Q: What does SCAN+rVV10 give for cubic CoIr3 (No. 221) ((001) plane strained biaxially by -1.2%)?
A: The volume is 12.5 Å³/atom.